## MgTa3H5 (Cm), compare: mixture
DFT (LDA) results
theoretical LDA band gap: 0.00 eV

## Ni2TiO4 (Fd-3m), transition: Curie
r2SCAN+U fit to orders results
θ_CW (fit to energies of magnetic configurations): 14 K

## Cr7B10 (Cmmm)
DFT (r2SCAN) results
density ρ: 5.78 g/cm^3
energy relative to competing phases: 20 meV atom⁻¹
cohesive energy: 5.44 eV per atom
total DOS at the Fermi energy: 0.48 per eV per atom

## Mn5Na2Ge2O10 (C2)
r2SCAN+U results
theoretical lowest direct bandgap: 1.18 eV

## Fe2Mn4ZnO7 (C2)
r2SCAN+U results
density ρ: 5.70 g/cm^3
energy relative to competing phases: 39 meV atom⁻¹

## Zr5S9F2 (Cm)
hybrid DFT (HSE06) results
theoretical band gap: 1.58 eV

## Ir2CaP2 (P3_221)
DFT-PBE results
density ρ: 8.90 g/cm^3
energy relative to competing phases: -19 meV atom⁻¹
cohesive energy: 5.61 eV per atom

## VKCl3 (P6_3/mmc)
PBE+U results
theoretical lowest direct bandgap: 3.27 eV